DFT results

Task: estimate the B2GP-PLYP-D3(BJ)//ωB97X-D3(BJ) result for the gas-phase ion-pair formation e⁻ + Zn(EtCp) → Zn⁺ + EtCp⁻ + e⁻ (remark: not checked against measurements).
Answer: thermodynamic threshold energy at 0 K 8.20 eV

Task: estimate the PBE0-D3(BJ)//ωB97X-D3(BJ) result for the gas-phase ion-pair formation e⁻ + AlF(NH2) → AlF⁺ + NH2⁻ + e⁻ (remark: not checked against measurements).
Answer: thermodynamic threshold energy at 0 K 11.44 eV

Q: What does PBE0-D3(BJ)//ωB97X-D3(BJ) give for the gas-phase dissociative electron attachment e⁻ + AlF3(OMe2) → AlF3⁻ + Me2O (remark: not checked against measurements)?
A: The thermodynamic threshold energy at 0 K is 0.41 eV.

Task: estimate the PBE0-D3(BJ)//ωB97X-D3(BJ) result for the gas-phase dissociative electron attachment e⁻ + NbF2Cl2 → NbF2Cl⁻ + Cl (remark: not checked against measurements; a ground state's spin is unsure).
Answer: thermodynamic threshold energy at 0 K 2.77 eV

Task: estimate the ωB97M-V//ωB97X-D3(BJ) result for the gas-phase ion-pair formation e⁻ + BHMeCl → BHMe⁺ + Cl⁻ + e⁻ (remark: not checked against measurements).
Answer: thermodynamic threshold energy at 0 K 8.68 eV

Task: estimate the r²SCAN-D4//ωB97X-D3(BJ) result for electron-attachment-induced SH loss from gas-phase Sc(SH)3 giving Sc(SH)2⁻ (remark: not checked against measurements).
Answer: thermodynamic threshold energy at 0 K 2.70 eV

Task: estimate the r²SCAN-D4//ωB97X-D3(BJ) result for the gas-phase dissociative electron attachment e⁻ + Hacnac → acnac⁻ + H (parent molecule: 4-methylamino-3-penten-2-one, acnac: the neutral radical of the 4-methylamino-3-penten-2-onato ligand) (remark: not checked against measurements).
Answer: thermodynamic threshold energy at 0 K 1.73 eV

Task: estimate the B2GP-PLYP-D3(BJ)//ωB97X-D3(BJ) result for the gas-phase dissociative electron attachment e⁻ + SiCl3(OSiMe3) → SiCl3 + OSiMe3⁻ (remark: not checked against measurements).
Answer: thermodynamic threshold energy at 0 K 2.98 eV

Q: What does CCSD(T)//ωB97X-D3(BJ) give for the electron-induced dipolar dissociation of gaseous ReI2 into I⁻ and ReI⁺ (remark: not checked against measurements)?
A: The thermodynamic threshold energy at 0 K is 7.86 eV.

Task: estimate the ωB97M-V//ωB97X-D3(BJ) result for the gas-phase dissociative electron attachment e⁻ + Hnacnac → CH3NC(CH3)CHCCH3⁻ + NHMe (parent molecule: N,N'-dimethyl-2,4-pentanediimine (enamine)) (remark: not checked against measurements).
Answer: thermodynamic threshold energy at 0 K 3.16 eV

Q: What does CCSD(T)//ωB97X-D3(BJ) give for the gas-phase dissociative ionization e⁻ + Ti(vinyl)Cl3 → Ti(vinyl)Cl2 + Cl⁺ + 2 e⁻ (remark: not checked against measurements; some of this molecule's thresholds have a large triples correction)?
A: The thermodynamic threshold energy at 0 K is 17.02 eV.

Q: What does CCSD(T)//ωB97X-D3(BJ) give for the gas-phase dissociative ionization e⁻ + BH2(iPr) → BH(iPr) + H⁺ + 2 e⁻ (remark: not checked against measurements)?
A: The thermodynamic threshold energy at 0 K is 18.04 eV.

Task: estimate the ωB97M-V//ωB97X-D3(BJ) result for the gas-phase ion-pair formation e⁻ + MoO2Cl(OiPr) → MoOCl(OiPr)⁺ + O⁻ + e⁻ (remark: not checked against measurements).
Answer: thermodynamic threshold energy at 0 K 12.67 eV

Q: What does PBE0-D3(BJ)//ωB97X-D3(BJ) give for the gas-phase dissociative electron attachment e⁻ + SeCl(NEtMe) → Se(NEtMe) + Cl⁻ (remark: not checked against measurements)?
A: The thermodynamic threshold energy at 0 K is -0.94 eV.

Q: What does ωB97M-V//ωB97X-D3(BJ) give for the gas-phase dissociative ionization e⁻ + SnCl(OEt) → Sn(OEt)⁺ + Cl + 2 e⁻ (remark: not checked against measurements)?
A: The thermodynamic threshold energy at 0 K is 10.54 eV.

Task: estimate the B2GP-PLYP-D3(BJ)//ωB97X-D3(BJ) result for the gas-phase dissociative ionization e⁻ + Al(nBu)Cl2 → AlCl2⁺ + nBu + 2 e⁻ (remark: not checked against measurements).
Answer: thermodynamic threshold energy at 0 K 11.17 eV